Calculations on RbKAu2C4 (P-4m2) with TPSS yield a ΔH$_{f}$ of 0.13 eV per atom. With r2SCAN, we obtain for ordered Ba$_{0.875}$Sr$_{0.125}$O (P$\bar{6}$m2, No. 187) a ΔH$_{f}$ of -2.80 eV per atom. With optB88-vdW, we obtain for PbC$_{2}$N$_{2}$S$_{2}$ (P$\bar{1}$, No. 2) (remark: doubtful: it includes the strain energy of another functional's geometry) a ΔH$_{f}$ of -0.04 eV per atom. Measurements on PbC2N2S2 (C2/c) find a formation enthalpy of 115.06 kJ/mol, or 0.17036 eV/atom. Calculations on ordered Rb$_{0.5}$K$_{0.5}$AgSe (P4mm, No. 99) with TM yield a ΔH$_{f}$ of -0.66 eV per atom. With PBEsol, we obtain for CaTlO$_{6}$I (P312, No. 149) a ΔH$_{f}$ of -1.18 eV per atom. With HSE06, we obtain for NaMoGa$_{2}$F$_{6}$ (Fm$\bar{3}$m, No. 225) a ΔH$_{f}$ of -2.18 eV per atom. With r2SCAN, we obtain for MgLi$_{5}$ (P$\bar{6}$2m, No. 189) a ΔH$_{f}$ of -0.02 eV per atom. With MACE-MPA-0 (machine-learned potential), we obtain for La3Y3Zn3AlGa2 (Imm2) a ΔH$_{f}$ of -0.44 eV per atom. Calculations on AgCdCl$_{3}$ (C2/m, No. 12) with PBEsol yield a ΔH$_{f}$ of -0.85 eV per atom. Calculations on W2GeSi3 (C2) with HSE06 (remark: doubtful: it includes the strain energy of another functional's geometry) yield a ΔH$_{f}$ of -0.09 eV per atom. Calculations on Sr$_{2}$TiNbO$_{6}$ (I4/m, No. 87) with HSE06 (remark: doubtful: it includes the strain energy of another functional's geometry) yield a ΔH$_{f}$ of -3.14 eV per atom. Calculations on Ge$_{3}$S$_{2}$SeTe$_{3}$ (R3, No. 146) with mBEEF (remark: doubtful: it includes the strain energy of another functional's geometry) yield a ΔH$_{f}$ of 0.06 eV per atom. With LDA, we obtain for Ga$_{3}$NPAs (Imm2, No. 44) (remark: doubtful: it includes the strain energy of another functional's geometry) a ΔH$_{f}$ of -0.33 eV per atom. With SevenNet-0 (machine-learned potential), we obtain for KLu2F7 (Cmmm) a ΔH$_{f}$ of -3.92 eV per atom. Calculations on KLaSn$_{2}$O$_{6}$ (Imm2, No. 44) with r2SCAN yield a ΔH$_{f}$ of -2.38 eV per atom. With PBEsol, we obtain for ordered CdSe$_{0.25}$Te$_{0.75}$ (Cmmm, No. 65) a ΔH$_{f}$ of -0.30 eV per atom. Calculations on ordered Cd$_{0.25}$Zn$_{0.75}$S (Amm2, No. 38) with r2SCAN+D3(BJ) yield a ΔH$_{f}$ of -0.96 eV per atom. Calculations on Ti$_{6}$HfAl (P$\bar{6}$m2, No. 187) with LDA yield a ΔH$_{f}$ of -0.07 eV per atom. Calculations on In$_{2}$GaSb$_{3}$ (I$\bar{4}$m2, No. 119) with HSE06 (remark: doubtful: it includes the strain energy of another functional's geometry) yield a ΔH$_{f}$ of -0.22 eV per atom. Calculations on Heusler TiPd$_{2}$Sn with PBEsol yield a ΔH$_{f}$ of -0.64 eV per atom. Calculations on NaAgCdSnS4 (I-4) with HSE06 (remark: doubtful: it includes the strain energy of another functional's geometry) yield a ΔH$_{f}$ of -0.67 eV per atom. With revTPSS, we obtain for Rb$_{2}$KTlI$_{4}$ (P2/m, No. 10) (remark: doubtful: it includes the strain energy of another functional's geometry) a ΔH$_{f}$ of -1.40 eV per atom. Calculations on ScCu$_{4}$Al (F$\bar{4}$3m, No. 216) with MS2 (remark: doubtful: it includes the strain energy of another functional's geometry) yield a ΔH$_{f}$ of -0.32 eV per atom. With PBEsol, we obtain for TiIrRhPt (Pmmm, No. 47) a ΔH$_{f}$ of -0.79 eV per atom. Calculations on BeMgSi$_{2}$P$_{4}$ (I$\bar{4}$, No. 82) with r2SCAN yield a ΔH$_{f}$ of -0.44 eV per atom. With r2SCAN, we obtain for MgTi$_{2}$W (P4/mmm, No. 123) a ΔH$_{f}$ of 0.05 eV per atom. Calculations on CaPdAuGa$_{2}$ (I$\bar{4}$m2, No. 119) with PET-OMat-S (machine-learned potential) yield a ΔH$_{f}$ of -0.62 eV per atom. With r2SCAN, we obtain for ordered AlP$_{0.2}$As$_{0.8}$ (R3m, No. 160) a ΔH$_{f}$ of -0.65 eV per atom. With HSE06, we obtain for Ba2Cu (I4/mmm) a ΔH$_{f}$ of 0.02 eV per atom. Calculations on sodium tetrathiotantalate (P$\bar{4}$3m, No. 215) with SOGGA yield a ΔH$_{f}$ of -1.01 eV per atom. Calculations on NiCu$_{2}$Zn (Fm$\bar{3}$m, No. 225) with PET-OMat-S (machine-learned potential) yield a ΔH$_{f}$ of -0.05 eV per atom. Calculations on Ba$_{2}$Rh (Fm$\bar{3}$m, No. 225) with PBEsol yield a ΔH$_{f}$ of -0.12 eV per atom.